Computed values

When a surface Ir atom (bonded to 9 Ir, and to Br of the adsorbate; level with the adsorbate-free surface's top heavy atom; one of 6 alike) beside reacted Br2 (split into 2 × Br (on Ir)) on pristine Ir(111) (coverage 0.98 × 10¹⁴ cm⁻²) is calculated with PBEsol ΔSCF on r2SCAN+rVV10 geometries (remark: other products may be lower), the BE(Ir 4f7/2) relative to the Fermi edge with single-line experimental calibration is 60.47 eV and the XPS chemical shift of Ir 4f7/2 from the substrate component is -0.34 eV. We ran r2SCAN meta-GGA on a Zn atom (bonded to 4 O; 3.44 Å from the defect) at an O vacancy (charge +2; the missing O was bonded to 1 In and 3 Zn; nearest metals In at 2.1 Å, Zn at 2.3 Å, Zn at 2.5 Å, Zn at 2.8 Å and Ga at 3.4 Å) in amorphous indium gallium zinc oxide with an atomic ratio of In:Ga:Zn = 1:1:2 (remark: such values missed their lab check; a learned potential made the glass) and found that its C_Q (e²qQ/h) of ⁶⁷Zn is 10.2 MHz and its EFG asymmetry parameter η is 0.63. We ran scalar-relativistic Hartree-Fock on a free pair of neutral helium and zirconium atoms (lowest state found, referenced to the free atoms) (remark: not checked against measurements) and found that its interatomic potential at 0.07 Å is 9538.5 eV, its interatomic potential at 0.1 Å is 5581.2 eV, its interatomic potential at 0.125 Å is 3871.8 eV, its interatomic potential at 0.15 Å is 2806.9 eV, its interatomic potential at 0.2 Å is 1627.7 eV and its interatomic potential at 0.25 Å is 1048.7 eV. We ran rev-vdW-DF2 on the reaction Cu(acac)2* → Cu(CH3C(O)CHC(CH2)O)(acac)* + H* on Al-terminated θ-CuAl2(001) precovered with 21.9 Cu per nm² (1.83 nm² cell, acac: acetylacetonate) (remark: this method missed its lab check on clean surfaces' barriers; counts from the reactant's rearranged layer; the top may be too high, as its layer is in a higher form than the reactant's; the layer is metastable; the clean surface was searched harder than the layer; it binds differently on the clean surface) and found that its TS energy shift, covered minus clean surface, gas-referenced is 1.01 eV. We ran ωB97M-V//ωB97X-D3(BJ) on the gas-phase reaction WCl5 + Si(OCH3)(OSiH3)3 → W(CH3O)Cl4 + SiCl(OSiH3)3 (second reactant: a molecular model of a methoxy group; surface modeled: silica) (remark: not checked against measurements; strong spin-orbit coupling is left out) and found that its H(products) − H(reactants) at 298 K is -29.9 kJ mol⁻¹, its reaction free energy ΔG at 100 °C and 1 bar is -36.9 kJ mol⁻¹, its reaction free energy ΔG at 200 °C and 1 bar is -38.8 kJ mol⁻¹, its reaction free energy ΔG at 300 °C and 1 bar is -40.7 kJ mol⁻¹ and its reaction free energy ΔG at 400 °C and 1 bar is -42.7 kJ mol⁻¹. We ran optB86b-vdW on r2SCAN geometries on migration of the Si interstitial in ZrN in Fm-3m (remark: not checked against measurements; a lower path may be missing) and found that its migration barrier in all three dimensions is 2.82 eV, its dissolution energy of Si at the rate-limiting saddle point (reference: bulk silicon) is 9.94 eV and its Em for the direct interstitial mechanism, solute never residing on a host site is 1.36 eV. When the Ga self-interstitial in ZnGaInO4 in P2/m (ordered-cation model, N↑ − N↓ equivalent to 1 μB at q = +2 and 0 μB at q = +1, q = +2 not in its lowest-energy configuration but a metastable one) is calculated with HSE06 hybrid DFT (remark: one charge is never the lowest (negative U); the same atoms are lower as another defect; such barriers missed their lab check, and real ones can be far lower), the classical e⁻ capture barrier (CCD curve crossing, q_initial = +2) is 0.01 eV, the Marcus barrier for electron capture in charge state +2 is 0.02 eV, the classical thermal barrier for hole capture from the 1D configuration-coordinate model, starting charge state +1 is 0.73 eV and the Eb (Marcus), hole capture, q = +1 is 1.03 eV. When the aqueous cleavage of the Si-N bond of Si(NH2)2-NH in the ring Si(NH2)2NH(SiH2NH)2 (a cluster model of silicon nitride) by water (pure water, 3 explicit water molecules added, via the associative pathway) is calculated with ωB97M-V/C-PCM//B3LYP-D4 (remark: this method missed its lab check), the ΔG(separated reactants → reactant complex) at 25 °C is 22.8 kJ mol⁻¹, the first transition-state free energy referenced to the reactants at infinite separation (silicon–oxygen bond formation, 25 °C) is 81.9 kJ mol⁻¹, the relative free energy ΔG of the adduct IM1 at 25 °C (separated reactants taken as zero) is 14.0 kJ mol⁻¹, the free energy of the hydrogen-transfer transition state TS2 with respect to the isolated reactants at 25 °C is 44.9 kJ mol⁻¹, the Gibbs free energy of the second intermediate (adduct) relative to the separated reactants at 25 °C is 45.9 kJ mol⁻¹ and the product-complex free energy at 25 °C, referenced to the free reactants is -25.1 kJ mol⁻¹. We ran r2SCAN + T-matrix and Boltzmann transport on W on the Ga site in GaN ([defect] = 1×10²⁰ cm⁻³, q = +3, ignoring scattering from mobile carriers) (remark: this method missed its lab check on dopants that give free carriers; the defect's scattering is probably a little low) and found that its mean phonon-defect scattering rate τ⁻¹ at 1 THz from the force-constant perturbation VK alone is 0.056 ns⁻¹, its mean phonon-defect scattering rate τ⁻¹ at 1.5 THz from the force-constant perturbation VK alone is 0.30 ns⁻¹, its mean phonon-defect scattering rate τ⁻¹ at 2 THz from the force-constant perturbation VK alone is 1.0 ns⁻¹, its mean phonon-defect scattering rate τ⁻¹ at 3 THz from the force-constant perturbation VK alone is 6.3 ns⁻¹, its mean phonon-defect scattering rate τ⁻¹ at 4 THz from the force-constant perturbation VK alone is 33 ns⁻¹ and its mean phonon-defect scattering rate τ⁻¹ at 6 THz from the force-constant perturbation VK alone is 84 ns⁻¹. When O(ads) on Mo(110) predosed with C to 5.3 atoms per nm² (cell cross-section 1.12 nm^2) is calculated with optB88-vdW//rev-vdW-DF2 (remark: the same calculation in rev-vdW-DF2 missed its lab check on clean surfaces; the surface itself rearranges; the layer rearranges into a lower form than its reference), the ΔE_form (ref. H2O(g) and H2(g)) is -2.13 eV and the ΔE_ads relative to the clean surface (positive = weaker adsorption) is -0.22 eV. When a Ga–Al defect pair (Ga_{Si}–Al_{Si}) in alpha-quartz SiO2 in P3_221 (charge -1, C1 symmetry, atom: the defect's Al, with 4 O as neighbours) is calculated with PBEsol at r2SCAN's lattice, the highest single-atom vibrational wavenumber with all other atoms frozen is 573 1/cm. We ran r2SCAN-D4//ωB97X-D3(BJ) on gaseous IrF2 (name: iridium difluoride) (remark: the doublet is spin-contaminated, so the true gap may differ much) and found that its electronic spin-state splitting E_doublet − E_quartet is 0.11 eV. When the gas-phase dissociative ionization e⁻ + SbMe → Sb⁺ + CH3 + 2 e⁻ is calculated with PBE0-D3(BJ)//ωB97X-D3(BJ) (remark: not checked against measurements; an atom's spin-orbit lowering may be too small), the thermochemical threshold Eth(0 K) is 10.85 eV. When the gas-phase reaction PdI → Pd + I is calculated with PBE0-D3(BJ) (remark: not checked against measurements), the bond dissociation enthalpy at 298 K is 203.5 kJ mol⁻¹ and the reaction entropy at a temperature of 298 K and a pressure of 1 bar is 79 J/(mol K). When a Si atom (bonded to 3 C and N) of intact adsorbed SiMe3(NMe2) on bare CoSi2(111) slab whose topmost trilayer is Si–Co–Si (coverage 0.91 × 10¹⁴ cm⁻²) is calculated with r2SCAN ΔSCF on r2SCAN+rVV10 geometries (remark: not checked against measurements; the hole is probably overscreened in this small cell), the core-level Si 2p3/2 binding-energy shift (relative to Si bonded to N and 3 C in gaseous SiMe3(NMe2), after adding the adsorbate-free surface's work function) is 0.64 eV and the final-state (screening) part of the Si 2p3/2 shift (relative to Si bonded to N and 3 C in gaseous SiMe3(NMe2), after adding the adsorbate-free surface's work function) is -1.62 eV. We ran PBE0-D3(BJ) on gaseous MoOBr3 and found that its electric dipole moment is 0.83 D, its highest occupied molecular orbital (HOMO) energy is -7.02 eV, its computed ε_LUMO − ε_HOMO is 2.80 eV, its zero-point correction is 15.1 kJ mol⁻¹, its standard-state entropy at 298 K is 403 J/(mol K) and its calculated harmonic wavenumber of the strongest IR absorption band is 1072 1/cm. We ran r2SCAN+rVV10 on the reaction 2 Bi (top layer) → Bi2(g) + a dimer vacancy (desorption of a group V dimer) at the two atoms of one dimer (bare Bi and bare Bi) on clean Ge(001)-(2×1) surface with Bi as the topmost atomic layer (periodic surface cell, 2.56 nm²) (remark: not checked against measurements; for the first to leave a perfect terrace; no saddle was found) and found that its ΔE‡ is 4.36 eV. We ran B3LYP-D4/C-PCM on the second transition state in the aqueous cleavage of the Si-Si bond of Si(SiH3)(PH2)(OH)-SiH3 (a cluster model of silicon with phosphorus) by F⁻ (3 further explicit waters, etchant at 1 mol/L, associative path; at this point: Si-Si breaks) and found that its interatomic distance r(Si-Si) for the bond to the departing group is 3.562 angstrom and its imag. freq. (abs. value) is 69 1/cm. We ran ωB97M-V//ωB97X-D3(BJ) on the gas-phase dissociation SiBr(NMe2)⁺ → SiBr + NMe2⁺ (remark: not checked against measurements; a ground state's spin is unsure; the ion is taken intact, though it has a lower isomer) and found that its 0 K dissociation energy is 4.33 eV. When Ca-doped wurtzite ZnO with Ca on 8.33% of cation sites ((0001) epitaxial film, -1% biaxial strain, alloy modeled by one Zn44Ca4O48 SQS) is calculated with r2SCAN+rVV10 (remark: not checked against measurements), the open-circuit longitudinal sound velocity along the c axis is 6.44 km s⁻¹. When the reaction N-H* + Ru(PhEt)(Et-chd) → N-Ru(PhEt)(Et-chd·H)* (Ru(PhEt)(Et-chd) = (1-ethyl-1,4-cyclohexadiene)(ethylbenzene)ruthenium) on a-Si3N4 with an areal density of 4.3 per nm² for NH2 and 4.3 per nm² for NH (simulation cell cross-section 1.16 nm²) is calculated with r2SCAN+rVV10 (remark: its edge-sharing tetrahedra may be unusually reactive; one patch of a glass that a learned potential made; the path runs on past a lower product; the slab has a lower form), the H–C bond length of the newly formed bond in the product is 1.23 angstrom and the Ru–N bond length of the newly formed bond in the product is 2.06 angstrom. When oxygen vacancy in amorphous gallium–zinc oxide (Ga:Zn atomic ratio 5:1) (174-atom supercell, sample 8) is calculated with DD-PBE0 (remark: a learned potential made the glass; not checked against measurements), the energy of the conduction band minimum relative to the (+2/0) transition level, between each charge state's most favourable site is 0.73 eV. When brittle cleavage parallel to the (001) crystallographic plane of TiSi2 in Fddd (C54 crystal, b axis shortest and c longest, split between planes spaced 2.13 Å, leaving titanium and silicon outermost on each half) is calculated with r2SCAN meta-GGA, the number of broken bonds per unit area is 30.5 per nm² and the longitudinal stiffness coefficient C_nnnn along the plane normal n is 440 GPa. When O3 adsorbed on hydroxylated monoclinic ZrO2(-111), with 4.5 bridging OH per nm² (coverage 0.75 per nm², intact) is calculated with r2SCAN+rVV10 (remark: not checked against measurements), the binding energy to the surface (negative if bound) is -0.97 eV.